Calculated properties

r2SCAN on r2SCAN+rVV10 geometries gives a free-standing (101) film of 5 cation layers cut from tetragonal (P42/nmc) HfO2 (indexed on a 3.6 × 3.6 × 5.2 Å cell, 2×1 cell, bare) (remark: not checked against measurements) a surface energy γ (mean of both faces) of 1.3 J/m2, an energy with respect to the bulk monoclinic (P21/c) phase of 514.5 meV per cation, a bulk energy of the parent phase with respect to monoclinic P21/c bulk of 147.5 meV per cation and a magnitude of the vacuum-level offset between the two faces of 0.00 eV.

r2SCAN+rVV10 predicts that a freestanding ZrO2 membrane with (101) faces and 2 cation layers, derived from the tetragonal P42/nmc polymorph (indexed with a = 3.6 Å, b = 3.6 Å, c = 5.2 Å, coverage of 4 H2O per 45 Å² on each surface) (remark: this method missed its lab check) has a surface energy γ (mean of both faces, relative to the crystal and free H2O at 0 K) of -0.3 J/m2 and an adsorption energy per H2O relative to the bare film (negative if favorable) of -1.222 eV.

one-shot HSE06 on r2SCAN+rVV10 orbitals and geometries predicts that a freestanding (111)-oriented Hf0.5Zr0.5O2 thin film 5 cation layers thick, cut from the ferroelectric orthorhombic Pca2_1 phase (c-axis polarization, alternating hafnium and zirconium planes, uptake of 1 NH2⁻ per 45 Å² on the positive face and as many H⁺ on the negative face) (remark: not checked against measurements) has a surface energy γ (mean of both faces, relative to the crystal and free NH3 at 0 K) of 1.0 J/m2, an E_form from bulk monoclinic P21/c and free molecular NH3 at 0 K of 356.3 meV per cation, a bulk energy of the parent phase with respect to monoclinic P21/c bulk of 66.1 meV per cation and a NH3 uptake energy of the bare film, normalised to the number of charge pairs placed on its faces (negative if favourable) of -1.536 eV.